{"compound": "Ge(111) surface with H termination", "system": "neutral Te atom on Ge's site, 1.25 nm² slab cell", "method": "r2SCAN+rVV10", "remark": "this method missed its lab check", "segregation energy from the eighth atomic layer to the top atomic layer (negative if favourable) [eV]": 0.64, "segregation energy from the eighth atomic layer to the fourth atomic layer (negative if favourable) [eV]": 0.04, "segregation energy from the eighth atomic layer to the top atomic layer, with that site's H gone to the gas as ½ H2 (negative if favourable) [eV]": -1.70}
{"compound": "cubic boron arsenide", "space_group": "F-43m, no. 216", "system": "carbon substitutional on arsenic neighboring the boron vacancy, charge -1, C3v symmetry, local vibrational mode: the highest of 5, 2-fold degenerate", "method": "DFT (r2SCAN)", "remark": "the ground state's spin is unsure; another spin is lower in r2SCAN", "harmonic wavenumber [cm-1]": 869, "harmonic wavenumber (64-site cell, one k-point) [cm-1]": 885, "harmonic wavenumber (¹³C in place of ¹²C at the defect's C) [cm-1]": 849}
{"compound": "monoclinic hafnium oxide", "space_group": "P2_1/c, no. 14", "system": "calcium substitutional on hafnium neighboring a tin substitutional on hafnium, charge -1, spin 1/2, about C1 symmetry, nucleus: Sn with 6 O at 2.00 to 2.13 Å, part of the defect, 2.0 Å from the atom with the most spin", "method": "PBEsol on HSE06 geometries", "remark": "this charge is never the stable one; the isotropic part lacks core polarization", "isotropic ¹¹⁹Sn hyperfine coupling a [MHz]": 113, "axial ¹¹⁹Sn hyperfine coupling b (A∥ = a + 2b) [MHz]": 3.51}
{"compound": "MgO", "space_group": "Fm-3m", "system": "vanadium (V, which isn't a vacancy) on Mg's site, in its lowest form at each charge", "method": "hybrid DFT (HSE06)", "remark": "not checked against measurements", "relaxation volume (charge 0) [Å³]": 1.8}